HSE06 predicts that the (11-20) surface of Pt2AuZn7 (space group P3m1) (4.3 Å film) has a workfunction of 4.19 eV.
LDA predicts that a (110)-oriented film of Zr3AlN (with a thickness of about 10 Å) has a workfunction of 2.83 eV.
r2SCAN gives a (10-10)-oriented Y2RuIn3 surface (space group P63/mmc) (film thickness 5.0 Å) a workfunction of 3.36 eV.
r2SCAN+rVV10 predicts that the (110) surface of Cs2Pt2NiSe4 (space group Fmmm) (11.3 Å film) has a workfunction of 3.97 eV.